{"compound": "amorphous HfO2 with 6.7 OH per nm²", "system": "tetrakis(ethylmethylamido)hafnium adsorbed on a full inhibitor layer of bis(dimethylamino)dimethylsilane (bound by SiMe2(NMe2)2 + H* → SiC4H12N* + C2H7N; 1.7 per nm²), less one molecule per cell,, 1.19 nm² cell", "method": "transition-state theory on optB88-vdW//r²SCAN+rVV10", "remark": "not checked against measurements; crowded by its periodic images; one patch of a glass that a learned potential made; with estimated vibrations", "Arrhenius Ea for molecular desorption at 250 °C [eV]": 1.74, "log10 of the rate coefficient for molecular desorption in s⁻¹ at 150 °C": -0.3, "log10 of the rate coefficient for molecular desorption in s⁻¹ at 250 °C": 3.7, "log10 of the rate coefficient for molecular desorption in s⁻¹ at 350 °C": 6.4}
{"compound": "bare Ru(0001)", "system": "MoO2Cl2 adsorbed on a full inhibitor layer of acetylacetone (enol) (bound by Hacac → C5H7O2* + ½ H2; 2.5 per nm²), 1.57 nm² cell", "method": "transition-state theory on r²SCAN+rVV10", "remark": "not checked against measurements; with estimated vibrations", "Arrhenius Ea for molecular desorption at 400 °C [eV]": 1.07, "log10 of the attempt frequency for molecular desorption in s⁻¹ at 400 °C": 17.4, "log10 of the rate coefficient for molecular desorption in s⁻¹ at 250 °C": 7.1, "log10 of the rate coefficient for molecular desorption in s⁻¹ at 400 °C": 9.4, "log10 of the rate coefficient for molecular desorption in s⁻¹ at 550 °C": 10.8}
{"compound": "bare Mo(110) surface", "system": "MoO2Cl2 adsorbed on a full inhibitor layer of butyl(dimethylamino)dimethylsilane (bound by SiMe2(nBu)(NMe2) → SiC8H20N* + ½ H2; 2.0 per nm²), less one molecule per cell,, surface cell area 1.54 nm²", "method": "transition-state theory on r²SCAN+rVV10", "remark": "not checked against measurements; with estimated vibrations", "Arrhenius Ea for molecular desorption at 400 °C [eV]": 4.98, "log10 of the attempt frequency for molecular desorption in s⁻¹ at 400 °C": 18.2, "log10 of the rate coefficient for molecular desorption in s⁻¹ at 250 °C": -29.9, "log10 of the rate coefficient for molecular desorption in s⁻¹ at 400 °C": -19.1, "log10 of the rate coefficient for molecular desorption in s⁻¹ at 550 °C": -12.4}
{"compound": "amorphous SiO2 with 4.1 OH per nm²", "system": "bis(ethylcyclopentadienyl)ruthenium adsorbed on a full inhibitor layer of methanesulfonic acid (bound by MeSO3H + OH* → CH3SO3* + H2O; 3.4 per nm²), less one molecule per cell,, 1.45 nm² cell", "method": "transition-state theory on optB88-vdW//r²SCAN+rVV10", "remark": "not checked against measurements; one patch of a glass that a learned potential made; the slab has a lower form; with estimated vibrations", "Arrhenius Ea for molecular desorption at 250 °C [eV]": 1.04, "log10 of the rate coefficient for molecular desorption in s⁻¹ at 150 °C": 5.8, "log10 of the rate coefficient for molecular desorption in s⁻¹ at 250 °C": 8.2, "log10 of the rate coefficient for molecular desorption in s⁻¹ at 350 °C": 9.8}
{"compound": "clean TiN(100)", "system": "TiCl4 adsorbed, surface cell area 1.16 nm²", "method": "transition-state theory on optB88-vdW//r²SCAN+rVV10", "remark": "not checked against measurements", "Arrhenius Ea for molecular desorption at 250 °C [eV]": 3.90, "log10 of the rate coefficient for molecular desorption in s⁻¹ at 150 °C": -27.9, "log10 of the rate coefficient for molecular desorption in s⁻¹ at 250 °C": -19.0, "log10 of the rate coefficient for molecular desorption in s⁻¹ at 350 °C": -13.0, "log10 of the rate coefficient for molecular desorption in s⁻¹ at 450 °C": -8.7}
{"compound": "OH-terminated amorphous Al₂O₃ (7.2 OH nm⁻²)", "system": "MoO2Cl2 adsorbed on a full inhibitor layer of benzenethiol (bound by PhSH + OH* → C6H5S* + H2O; 2.7 per nm²), surface cell area 1.11 nm²", "method": "transition-state theory on r²SCAN+rVV10", "remark": "not checked against measurements; one patch of a glass that a learned potential made; the slab has a lower form; with estimated vibrations", "Arrhenius Ea for molecular desorption at 400 °C [eV]": 1.06, "log10 of the attempt frequency for molecular desorption in s⁻¹ at 400 °C": 17.3, "log10 of the rate coefficient for molecular desorption in s⁻¹ at 250 °C": 7.1, "log10 of the rate coefficient for molecular desorption in s⁻¹ at 400 °C": 9.4, "log10 of the rate coefficient for molecular desorption in s⁻¹ at 550 °C": 10.8}
{"compound": "amorphous Si₃N₄ surface with 4.3 NH₂ nm⁻² and 4.3 NH nm⁻²", "system": "tricarbonyl(1,3-cyclohexadiene)ruthenium adsorbed on a full inhibitor layer of acetylacetone (enol) (bound by Hacac + NH2* → C5H7O2* + NH3; 3.4 per nm²), less one molecule per cell,, surface cell area 1.16 nm²", "method": "transition-state theory on optB88-vdW//r²SCAN+rVV10", "remark": "not checked against measurements; one patch of a glass that a learned potential made; the slab has a lower form; with estimated vibrations", "Arrhenius Ea for molecular desorption at 250 °C [eV]": 0.87, "log10 of the rate coefficient for molecular desorption in s⁻¹ at 150 °C": 7.6, "log10 of the rate coefficient for molecular desorption in s⁻¹ at 250 °C": 9.7, "log10 of the rate coefficient for molecular desorption in s⁻¹ at 350 °C": 11.0}
{"compound": "OH-terminated amorphous Ta₂O₅ (4.7 OH nm⁻²)", "system": "tetrakis(dimethylamido)hafnium adsorbed on a full inhibitor layer of trimethoxy(propyl)silane (bound by Si(nPr)(OMe)3 + H* → SiC5H13O2* + CH4O; 1.6 per nm²), surface cell area 1.27 nm²", "method": "transition-state theory on rev-vdW-DF2//r²SCAN+rVV10", "remark": "not checked against measurements; one patch of a glass that a learned potential made; the slab has a lower form; with estimated vibrations", "Arrhenius Ea for molecular desorption at 250 °C [eV]": 0.68, "log10 of the rate coefficient for molecular desorption in s⁻¹ at 150 °C": 11.0, "log10 of the rate coefficient for molecular desorption in s⁻¹ at 250 °C": 12.6}
{"compound": "AlN(0001) slab in which three of every four top aluminum atoms carry NH₂ and the fourth carries NH₃", "system": "tricarbonyl(trimethylenemethane)ruthenium adsorbed, surface cell area 1.00 nm²", "method": "transition-state theory on r²SCAN+rVV10", "remark": "not checked against measurements; the polar slab has an unscreened field", "Arrhenius Ea for molecular desorption at 250 °C [eV]": 0.42, "log10 of the attempt frequency for molecular desorption in s⁻¹ at 250 °C": 16.9, "log10 of the rate coefficient for molecular desorption in s⁻¹ at 150 °C": 11.9, "log10 of the rate coefficient for molecular desorption in s⁻¹ at 250 °C": 12.9}
{"compound": "bare W(110) surface", "system": "tetraisopropoxohafnium adsorbed on a full inhibitor layer of bis(dimethylamino)dimethylsilane (bound by SiMe2(NMe2)2 → SiC4H12N* + C2H6N*; 1.3 per nm²), less one molecule per cell,, surface cell area 1.48 nm²", "method": "transition-state theory on rev-vdW-DF2//r²SCAN+rVV10", "remark": "not checked against measurements; with estimated vibrations", "Arrhenius Ea for molecular desorption at 250 °C [eV]": 2.46, "log10 of the rate coefficient for molecular desorption in s⁻¹ at 150 °C": -6.7, "log10 of the rate coefficient for molecular desorption in s⁻¹ at 250 °C": -1.1, "log10 of the rate coefficient for molecular desorption in s⁻¹ at 350 °C": 2.7}
{"compound": "amorphous WO₃ with 4.1 OH/nm² (model of the native oxide on W)", "system": "MoO2Br2 adsorbed, surface cell area 1.46 nm²", "method": "transition-state theory on optB88-vdW//r²SCAN+rVV10", "remark": "not checked against measurements; one patch of a glass that a learned potential made", "Arrhenius Ea for molecular desorption at 250 °C [eV]": 0.71, "log10 of the rate coefficient for molecular desorption in s⁻¹ at 150 °C": 8.7, "log10 of the rate coefficient for molecular desorption in s⁻¹ at 250 °C": 10.4, "log10 of the rate coefficient for molecular desorption in s⁻¹ at 350 °C": 11.5, "log10 of the rate coefficient for molecular desorption in s⁻¹ at 450 °C": 12.2}
{"compound": "hydroxylated monoclinic ZrO2(-111), with 4.5 bridging OH per nm²", "system": "MoO2Cl2 adsorbed, 1.33 nm² cell", "method": "transition-state theory on rev-vdW-DF2//r²SCAN+rVV10", "remark": "not checked against measurements; includes a rearrangement of the surface", "Arrhenius Ea for molecular desorption at 250 °C [eV]": 2.12, "log10 of the rate coefficient for molecular desorption in s⁻¹ at 150 °C": -7.3, "log10 of the rate coefficient for molecular desorption in s⁻¹ at 250 °C": -2.5, "log10 of the rate coefficient for molecular desorption in s⁻¹ at 350 °C": 0.8, "log10 of the rate coefficient for molecular desorption in s⁻¹ at 450 °C": 3.2}
{"compound": "bare Cu(111) surface", "system": "(cyclopentadienyl)tris(dimethylamido)hafnium adsorbed on a full inhibitor layer of diethyl sulfide (bound by Et2S → C4H9S* + ½ H2; 2.7 per nm²), less one molecule per cell,, surface cell area 1.48 nm²", "method": "transition-state theory on rev-vdW-DF2//r²SCAN+rVV10", "remark": "not checked against measurements; with estimated vibrations", "Arrhenius Ea for molecular desorption at 250 °C [eV]": 0.69, "log10 of the rate coefficient for molecular desorption in s⁻¹ at 150 °C": 10.9, "log10 of the rate coefficient for molecular desorption in s⁻¹ at 250 °C": 12.5}